DFT results

With PET-OMat-S (machine-learned potential), we obtain for MoNiAu2 in P4mm (remark: without LO-TO splitting) a highest phonon wavenumber at q = 0 (without LO–TO splitting) of 237 cm⁻¹.

Calculations on Fe incorporated on the Pt sublattice (FePt) in SrMg2Pt in R3m (site fraction 1/8) with HSE yield a substitution energy of 3.29 eV.

With SevenNet-0 (machine-learned potential), we obtain for Sr3Pt4Zn4 in I-43m a VRH shear modulus G of 15.13 GPa, a VRH Young's modulus of 42.46 GPa, an elastic stiffness constant C11 of 104.6 GPa, an elastic stiffness constant C12 of 57.54 GPa, an elastic stiffness constant C44 of 11.17 GPa and a Poisson's ratio (Voigt–Reuss–Hill average) of 0.403.

Calculations on In3Al3GaP2As5 in Cm with DD-RSH-CAM yield a computed band gap Eg of 1.75 eV.